Computed values

crystal, space group, method, remark, result
Na2ZnSiSe4, I-42m, r2SCAN+D3(BJ), -, frequency of the lowest Γ-point optical mode (negative values denote imaginary frequencies) 76.50 cm-1; direction-averaged optical dielectric constant 5.564; long-wavelength refractive index n∞ averaged over polarisation directions 2.359; optical birefringence (extraordinary minus ordinary) 0.300
CdInAlTe4, I-4, PBEsol, doubtful, low-frequency dielectric constant 12
MnAg3S4, "I-42m, no. 121", PBEsol, -, total magnetic moment per atom 0.2 μ_B/atom
Hg3SSeTe, "Cm, no. 8", LDA, -, volume per atom 29 A^3/atom
CaCdZn2S4, "Amm2, no. 38", r2SCAN+D3(BJ)-ATM, -, E_form -1.2 eV per atom
L12 AlCu3, "Pm-3m, no. 221", r²SCAN, without LO-TO splitting, highest phonon wavenumber at q = 0 (without LO–TO splitting) 304 cm-1
Sc2CoRu2Ir, "C2/m, no. 12", HSE06, -, total magnetic moment per atom 0.3 μ_B/atom
Sr2PtZn, "R3m, no. 160", r2SCAN+SOC, -, "near-Fermi-level density of states (DOS, window half-width ≈ 0.2 eV) 0.559 states/eV per atom; mean magnitude of the group velocity on the Fermi surface 5.015 10⁵ m/s"